Calculated properties

[DFT (r2SCAN)] bixbyite diindium trioxide, v(In)–N(O), In site, CN = 6 (O), d_avg = 2.19 Å, M = 0 μB (q = +2), 1 μB (q = +1) (remark: it has rearranged away from the named sites; one charge is never the lowest (negative U); the host also self-traps holes; from an extrapolated curve; such barriers missed their lab check, and real ones can be far lower): Marcus barrier height for hole trapping at the defect with charge +1 = 0.01 eV
[HISS] baddeleyite-type hafnium(IV) oxide, v(O)–Al(Hf), O site, CN = 3 (Hf), d_avg = 2.08 Å, M = 1 μB (q = +2), 0 μB (q = +1), metastable at q = +1 (remark: from an extrapolated curve; such barriers missed their lab check, and real ones can be far lower): Eb (Marcus), electron capture, q = +2 = 2.03 eV